First-principles data

Ga$_{4}$Cd$_{5}$Au (R$\bar{3}$m) was studied in GGA-PBEsol, where its c$_{33}$ equals 61.85 GPa, its c$_{44}$ equals 9.80 GPa, its Poisson's ratio from the Hill-averaged bulk and shear moduli equals 0.406, its isotropic aggregate V$_{P}$ equals 2.971 km/s, its isotropic aggregate V$_{S}$ equals 1.183 km/s and its Debye temperature from elastic constants equals 148.5 K.

Within r²SCAN, Pd$_{5}$MnLi$_{4}$ (P4/mmm) (remark: not the ground state) is found to have a c$_{33}$ of 126.3 GPa, a c$_{44}$ of 50.05 GPa, a Poisson's ratio from the Hill-averaged bulk and shear moduli of 0.315, an isotropic aggregate V$_{P}$ of 4.299 km/s, an isotropic aggregate V$_{S}$ of 2.232 km/s and a Debye temperature from elastic constants of 313.1 K.